Simulation summary

formula, space group, method, maximum local magnetic moment [μB], volume magnetization μ_0M [T], Fermi-level spin polarization magnitude [%], ferromagnetic stabilization energy relative to the lowest competing magnetic order [meV per magnetic atom]
trigonal U2ON2, #156, DFT (r2SCAN), 1.61, 0.66, 100, 39
tetragonal LiCoNi2N, #123, DFT (r2SCAN), 1.58, 0.55, 53, 93